SiH2(GeH3)-GeH3 + NH4⁺/F⁻ (aqueous Si–Ge cleavage, SiGe cluster model) (3 more waters included explicitly, 1 mol dm⁻³ etchant with its components already associated, proceeds directly with no adduct) was studied in ωB97M-V/SMD//B3LYP-D4 (remark: this method missed its lab check; no saddle was found, so a constrained structure stands in for it), where its electronic energy of the first transition state relative to the separated reactants (Si-F forms and Si-Ge breaks) equals 48.9 kJ/mol and its electronic energy at the second saddle point (forming Si···O bond) with the separated reactants taken as zero equals 23.0 kJ/mol.